Simulation summary

Calculations on Ru(EtCp)2 adsorbed on bare monoclinic HfO2(-111) (molecularly adsorbed at 0.76 per nm²) with HSE06-D3//r2SCAN+rVV10 (remark: not checked against measurements) yield a binding energy to the surface (negative if bound) of -1.42 eV.
With r²SCAN, we obtain for an O atom (bonded to 2 Ga; to 3 Ga without the defect; 1.85 Å from the defect) at an O vacancy (charge +2; the missing O was bonded to 4 Ga; nearest metals Ga at 1.9 Å, Ga at 2.1 Å, Ga at 2.2 Å, Ga at 2.4 Å and Ga at 3.6 Å) in amorphous gallium zinc oxide with an atomic Ga:Zn ratio of 5:1 (remark: not checked against measurements; a learned potential made the glass; without the cell's charged background, about 0.2 eV higher per unit of positive charge; with the core hole its sign may differ) an initial-state O 1s core-level shift (CLS) from the mean O binding energy in the defect-free film of -0.48 eV and an initial-state chemical shift of the O 1s XPS binding energy from the same atom's defect-free value of -0.27 eV.